Simulation summary

Calculations on H_i near the a-HfO$_{2}$/a-In$_{2}$O$_{3}$ interface (d = 2.1 Å from interface 2 into a-In$_{2}$O$_{3}$, bonding: 1 O (q = +1), 1 In (q = -1)) with hybrid DFT (HSE06) (remark: one site in one model; one charge is only metastable; includes a wider rearrangement of the stack; not converged with the cell's size; its depth differs with its charge; this method missed its lab check) yield a (+1/-1) charge transition level above the a-In$_{2}$O$_{3}$ VBM of 3.70 eV, an E$_{C}$ − E$_{t}$ (+1/-1, a-In$_{2}$O$_{3}$) of -1.66 eV, a (+1/-1) charge transition level above the a-HfO$_{2}$ VBM of 3.73 eV and an E$_{C}$ − E$_{t}$ (+1/-1, a-HfO$_{2}$) of 1.82 eV.